Calculated properties

Cs3RbLi2In2Cl12 (space group No. 160) / rev-vdW-DF2 (remark: doubtful: it includes the strain energy of another functional's geometry) / heat of formation -1.84 eV per atom
Ba<sub>3</sub>HfZr<sub>2</sub>O<sub>9</sub> (space group P4/mmm, #123) / PBE / heat of formation -3.35 eV per atom